At the r²SCAN level, a Zn atom (neighbours O at 1.94, 1.98 and 2.02 Å; H at 1.68 Å; nearest metal Zn at 2.97 Å; 1.68 Å from the defect) at interstitial H (charge 0; as H on metal; nearest metals Zn at 1.7 Å, Zn at 1.7 Å, In at 2.8 Å, Zn at 3.0 Å and In at 3.0 Å) in amorphous In-Zn oxide (In:Zn = 1:5) (remark: a learned potential made the glass; the structure isn't a minimum in HSE06; the isotropic part lacks core polarization; this form is never the stable one in HSE06) shows an isotropic ⁶⁷Zn hyperfine coupling constant of -6.9 MHz, a ⁶⁷Zn hyperfine principal value (smallest in magnitude) of 1.2 MHz, an intermediate-magnitude ⁶⁷Zn A-tensor principal component of -10.1 MHz and a principal ⁶⁷Zn hyperfine coupling constant of largest magnitude of -11.9 MHz. According to r²SCAN, an O vacancy plus added NH near the interface between amorphous SiO2 and the amorphous InGaZnO4 beneath it (1.3 Å into the amorphous InGaZnO4 from interface 1) (remark: one site in one model; a lower structure may be missing; not checked against measurements) has a ΔE of passivation exchanging atoms with molecular N2 and H2 (negative means exothermic), EF = midgap of amorphous InGaZnO4 of 0.72 eV and an E_pass for NH3 passivation with H2 evolution, negative if exothermic, EF = midgap of amorphous InGaZnO4 of 1.71 eV. At the r²SCAN+rVV10 level, hexafluoroacetylacetone (enol) adsorbed on dried amorphous SiO2, with strained, exposed Si and 1.4 free OH per nm² (coverage 0.69 per nm², intact) (remark: one small patch, and a learned potential made the glass; the surface is metastable, as it has a lower form; at best metastable, as a reacted form is lower in r2SCAN+rVV10) shows a net Bader charge of the adsorbate of -0.01 e and a vacuum-level change caused by the adsorbate of -0.12 eV. According to scalar-relativistic LDA, an isolated pair of neutral Mg and K atoms (lowest electronic state found, head-on collision, by centre-of-mass energy) (remark: not checked against measurements) has a distance of closest approach at 1 eV of 2.495 Å, a distance of closest approach at 3 eV of 2.060 Å, a distance of closest approach at 10 eV of 1.569 Å, a distance of closest approach at 30 eV of 1.241 Å, a distance of closest approach at 100 eV of 0.897 Å and a distance of closest approach at 300 eV of 0.623 Å. At the harmonic transition-state theory on r²SCAN+rVV10//rev-vdW-DF2 level, *Nb(CH2)(CH3)2Cl2 → *Nb(CH3)2Cl2 + *CH2 on the Si-terminated (10-12) facet of NbSi2 (remark: the same calculation in rev-vdW-DF2 missed its lab check on barriers; a bond is so stretched that an adsorbate may be little more than its pieces; the barrier may be far too high, as the path may not begin at the reactant's lowest pose) shows a decadic logarithm of the forward rate coefficient in s⁻¹ at 200 °C of -1.9, a decadic logarithm of the forward rate coefficient in s⁻¹ at 300 °C of 0.7 and a decadic logarithm of the forward rate coefficient in s⁻¹ at 400 °C of 2.5. According to r²SCAN, a Zn atom (bonded to 4 O; to 5 O without the defect; 2.19 Å from the defect) at an O vacancy holding one H (charge -1; as H on metal; the missing O was bonded to 2 In and 2 Zn; nearest metals Zn at 1.6 Å, Zn at 2.2 Å, In at 2.3 Å, In at 2.6 Å and Zn at 3.1 Å) in InGaZnO4 (amorphous) (remark: such values missed their lab check; a learned potential made the glass; it may ionize in a larger cell; metals trap two of the electrons, and in HSE06 such forms are almost never as stable as charge +1; includes a lasting rearrangement of the glass) has a C_Q (e²qQ/h) of ⁶⁷Zn of 19.2 MHz and an electric field gradient asymmetry parameter of 0.39. At the B2GP-PLYP-D3(BJ)//ωB97X-D3(BJ) level, the gas-phase dissociative ionization e⁻ + FSO3H → SO2F + OH⁺ + 2 e⁻ (parent molecule: fluorosulfonic acid) (remark: not checked against measurements) shows a 0 K thermochemical threshold energy of 16.72 eV. At the ωB97M-V//ωB97X-D3(BJ) level, the gas-phase reaction Ru(C2H5)Cp(CO)2 + cyclo[NHSiH2NHSiH2] → Ru(cyclo[NSiH2NHSiH2])Cp(CO)2 + C2H6 (second reactant: a molecular model of a silazane ring of two Si; surface modeled: silicon nitride) shows a quantum tunnelling correction factor at 100 °C from the Eckart model for the highest transition state of 3.6, a quantum tunnelling correction factor at 200 °C from the Eckart model for the highest transition state of 2, a quantum tunnelling correction factor at 300 °C from the Eckart model for the highest transition state of 1.6 and a quantum tunnelling correction factor at 400 °C from the Eckart model for the highest transition state of 1.4. According to HSE06-D3(BJ)//r²SCAN+rVV10, the reaction C3H9OSi* + H2 → C3H10OSi + H* at a full inhibitor layer of (dimethylamino)trimethylsilane (bound by SiMe3(NMe2) + H* → SiC3H9* + C2H7N; 3.9 per nm²) on a-Ta2O5 with a surface OH coverage of 4.7 per nm² (1.27 nm² cell) (remark: r2SCAN+rVV10 missed its lab check on layers' densities and losses; one patch of a glass that a learned potential made; the slab has a lower form) has an ETS − EIS, with the adsorbed state as initial state (IS) of 1.54 eV, an ETS relative to the separated reactants of 1.46 eV, a reaction energy to the adsorbed products, relative to the separated reactants of 1.39 eV, a net reaction energy with reactants and products at infinite separation of 2.12 eV, an annealed-surface reaction energy, separated reactants to separated products of 1.55 eV and an E_des of the gaseous product of 0.73 eV. At the optB88-vdW//rev-vdW-DF2 level, the reaction Ir(Me-amd)(CO)2(g) → Ir(s) + 11/4 C(s) + CO2(g) + N2(g) + 9/4 CH4(g) (Me-amd: N,N'-dimethylacetamidinate) (remark: this method missed its lab check, putting depositions too far uphill) shows a ΔE_elec of reaction of -2.67 eV, a ΔG_rxn (200 °C, each gas at 1 bar) of -4.62 eV, a ΔG_rxn (300 °C, each gas at 1 bar) of -4.98 eV and a ΔG_rxn (400 °C, each gas at 1 bar) of -5.33 eV. According to r²SCAN-D4//ωB97X-D3(BJ), gaseous PdCp (name: (cyclopentadienyl)palladium) (remark: not checked against measurements) has a VDE (rearranged anion) of 1.60 eV. At the optB88-vdW//r²SCAN+rVV10 level, the reaction O-[C6H11]* + HfCl4 → O-HfCl3* + [C6H11]Cl at a full inhibitor layer of 3-hexyne (bound by hexyne + H* → C6H11*; 2.7 per nm²) on a-TiO2 with a surface OH coverage of 4.1 per nm² (1.46 nm² cell) (remark: not checked against measurements; one patch of a glass that a learned potential made) shows a reaction energy to the adsorbed products, relative to the separated reactants of -1.05 eV and a net reaction energy with reactants and products at infinite separation of -0.24 eV. According to LAK on r²SCAN geometries, an O atom (bonded to 2 In and 1 Ga at 1.86 to 2.21 Å) in amorphous In-Ga-Zn oxide (In:Ga:Zn = 5:1:6) (defect-free, quenched sample 3) (remark: such values missed their lab check; a learned potential made the glass) has an oxygen-17 quadrupolar coupling C_Q of 2.56 MHz. At the RPBE//rev-vdW-DF2 level, HCOO* dissociation to CO2* + H* on F/Rh(111) with 11.9 F atoms/nm² (1.01 nm² cell) (remark: not checked against measurements) shows a ΔE_rxn (species adsorbed separately) of -0.91 eV. At the r²SCAN+rVV10 level, the reaction Ru(EtCp)2 → C14H17Ru* + H* (by C-H scission, on the surface's metal atoms; Ru(EtCp)2 = bis(ethylcyclopentadienyl)ruthenium) at a full inhibitor layer of hexamethyldisilazane (bound by SiMe3(NHSiMe3) → Si2C6H18N* + ½ H2; 1.7 per nm²), less one molecule per cell, on bare TiN(100) (1.78 nm² cell) (remark: not checked against measurements; its electronic state is in doubt; other bonds change too) shows a reaction energy to the adsorbed products, relative to the separated reactants of -0.37 eV. At the harmonic transition-state theory on RPBE//rev-vdW-DF2 level, the reaction CH2CHN(CH2)CH2* → CH2CHNCH2* + CH2* on Si-terminated NiSi2(111) shows a decadic logarithm of the forward rate coefficient in s⁻¹ at 200 °C of -0.1, a decadic logarithm of the forward rate coefficient in s⁻¹ at 300 °C of 2.3, a decadic logarithm of the forward rate coefficient in s⁻¹ at 400 °C of 4.0 and a base-10 logarithm of the per-site reverse rate constant in s⁻¹ at 300 °C and unit coverages of 4.8.